DFT results

compound  system  method  remark  result
tBuCOOH adsorbed on bare monoclinic WO3(001)  coverage 0.92 per nm², intact  HSE06-D3//r2SCAN+rVV10  -  adsorption energy (negative if bound) -1.34 eV
SiMe(OMe)3 adsorbed on α-cristobalite SiO2(101) with 4.9 single silanols per nm²  coverage 0.61 per nm², intact  HSE06-D3//r2SCAN+rVV10  the same calculation in r2SCAN+rVV10 missed its lab check  adsorption energy (negative if bound) -1.12 eV
trimethyl gallium adsorbed on the bare (110) facet of In₀.₅Ga₀.₅As  coverage 0.69 per nm², intact  ωB97M-V//r2SCAN+rVV10  the same calculation in r2SCAN+rVV10 missed its lab check; the alloy is an ordered stand-in; at best metastable, as a reacted form is lower in r2SCAN+rVV10  adsorption energy (negative if bound) -1.02 eV
NMe3 adsorbed on bare α-Al2O3(0001)  coverage 0.73 per nm², intact  HSE06-D3//r2SCAN+rVV10  -  adsorption energy (negative if bound) -2.36 eV
RuCp2 adsorbed on bare θ-TaN(0001), ending in Ta  coverage 1.12 per nm², intact  r2SCAN+rVV10  this method missed its lab check; the program warned about an electronic state; partly dissociated, with a bond stretched by over 18%; the surface is metastable, as it has a lower form  adsorption energy (negative if bound) -4.54 eV
surface-bound NH₃ on PtSi (011) in the b < a < c axis setting, Si-terminated  -  r2SCAN+rVV10//rev-vdW-DF2  the same calculation in rev-vdW-DF2 missed its lab check  adsorption energy (negative if bound) -1.42 eV
atomic Br adsorbed on Mo(110) precovered with 23.2 B per nm²  1.12 nm² cell  optB88-vdW//rev-vdW-DF2  the same calculation in rev-vdW-DF2 missed its lab check on clean surfaces  adsorption energy (negative if bound) -2.74 eV; change in adsorption energy from the clean surface (positive if weaker) 1.28 eV
H₂O/GaP(110), clean surface  coverage 0.80 per nm², intact  rev-vdW-DF2//r2SCAN+rVV10  the same calculation in r2SCAN+rVV10 missed its lab check  adsorption energy (negative if bound) -0.93 eV
AlMe3 adsorbed on hydroxylated monoclinic HfO2(001), with 7.6 bridging OH per nm²  coverage 0.95 per nm², intact  rev-vdW-DF2//r2SCAN+rVV10  not checked against measurements; counts from the monomer, though the vapour can be largely dimers  adsorption energy (negative if bound) -1.46 eV
ScI₃ surface species on ScSi(010) with Sc and Si in the topmost layer (axis lengths c < a < b)  -  rev-vdW-DF2  this method missed its lab check  adsorption energy (negative if bound) -4.22 eV; formation energy (against Sc(s), HI(g) and H2(g)) -8.24 eV
MoF₆ adsorbed on a-Si₂N₂O (1.7 NH₂ nm⁻², 3.4 OH nm⁻², 3.4 NH nm⁻²)  coverage 0.85 per nm², intact  r2SCAN+rVV10  not checked against measurements; one small patch, and a learned potential made the glass; the surface is metastable, as it has a lower form  adsorption energy (negative if bound) -0.70 eV
AlMe2Cl adsorbed on Si(111), with one CH3 on each top Si atom  coverage 0.87 per nm², intact  ωB97M-V//r2SCAN+rVV10  not checked against measurements; counts from the monomer, though the vapour can be largely dimers  adsorption energy (negative if bound) -0.52 eV
pyrrole adsorbed on β-Si3N4(0001) with 6.0 NH2 and 6.0 NH per nm²  coverage 0.67 per nm², intact  ωB97M-V//r2SCAN+rVV10  not checked against measurements  adsorption energy (negative if bound) -0.57 eV
AlH2F adsorbed on Al/Ni-terminated NiAl(110)  -  rev-vdW-DF2  this method missed its lab check  adsorption energy (negative if bound) -2.00 eV; formation energy (against Al(s), HF(g) and H2(g)) -2.44 eV
Si2H6 adsorbed on Si-terminated Mo3Si(110)  -  RPBE//rev-vdW-DF2  the same calculation in rev-vdW-DF2 missed its lab check; an adsorbate has partly split  adsorption energy (negative if bound) -0.82 eV; formation energy (against SiH4(g) and H2(g)) -0.70 eV
Al(N(CH₃)₂)F₂* on Al-terminated γ-TiAl(110)  -  RPBE//rev-vdW-DF2  the same calculation in rev-vdW-DF2 missed its lab check  adsorption energy (negative if bound) -1.61 eV; formation energy (against Al(s), CH4(g), NH3(g), HF(g) and H2(g)) -2.01 eV
CH₃CHO on Ir(211)  -  RPBE//rev-vdW-DF2  the same calculation in rev-vdW-DF2 missed its lab check  adsorption energy (negative if bound) -0.84 eV; formation energy (against CH4(g), H2O(g) and H2(g)) 1.86 eV
SiF₄/Cu(111), clean surface  coverage 1.14 per nm², intact  rev-vdW-DF2  the same calculation in r2SCAN+rVV10 missed its lab check  adsorption energy (negative if bound) -0.19 eV
clean Si-Co-Si trilayer-terminated CoSi₂(111) with adsorbed CO  coverage 0.91 per nm², intact  vdW-DF2  not checked against measurements  adsorption energy (negative if bound) -1.09 eV
(3-aminopropyl)triethoxysilane adsorbed on bare Ru(0001)  coverage 0.63 per nm², intact  r2SCAN+rVV10  this method missed its lab check  adsorption energy (negative if bound) -2.82 eV
pyrrole adsorbed on bare TiN(100)  coverage 0.86 per nm², intact  r2SCAN+rVV10  this method missed its lab check  adsorption energy (negative if bound) -0.79 eV
CO adsorbed on bare Ni(111)  coverage 1.20 per nm², intact  vdW-DF2  the same calculation in r2SCAN+rVV10 missed its lab check  adsorption energy (negative if bound) -1.23 eV
SiCl₃OH/RuSi(110) (CsCl-type, Ru/Si-terminated)  -  RPBE//rev-vdW-DF2  the same calculation in rev-vdW-DF2 missed its lab check  adsorption energy (negative if bound) 0.46 eV; formation energy (against H2O(g), SiH4(g), HCl(g) and H2(g)) -2.37 eV
CH₃CH₂CH₃* on Co/Si-terminated CoSi(100)  -  optB88-vdW//rev-vdW-DF2  the same calculation in rev-vdW-DF2 missed its lab check  adsorption energy (negative if bound) -0.54 eV; formation energy (against CH4(g) and H2(g)) 0.79 eV
BH₂Br on W(110)  -  optB88-vdW//rev-vdW-DF2  the same calculation in rev-vdW-DF2 missed its lab check  adsorption energy (negative if bound) -2.91 eV; formation energy (against BH3(g), HBr(g) and H2(g)) -3.76 eV
HCl adsorbed on the clean anatase TiO₂(101) surface  coverage 0.86 per nm², intact  rev-vdW-DF2//r2SCAN+rVV10  not checked against measurements  adsorption energy (negative if bound) -0.49 eV
CH₃CH₂CH₂CH₃/MoSi₂(10-11) (hexagonal phase, Si termination)  -  r2SCAN+rVV10//rev-vdW-DF2  the same calculation in rev-vdW-DF2 missed its lab check  adsorption energy (negative if bound) -0.39 eV; formation energy (against CH4(g) and H2(g)) 1.82 eV